First-principles data

compound; space group; functional; hole mass (harmonic mean over directions) [m_e]
tetragonal Ga5P2As2Sb; I-4m2; LDA; 0.109
rhombohedral PbZn4SSe4; R3m; r²SCAN; 0.438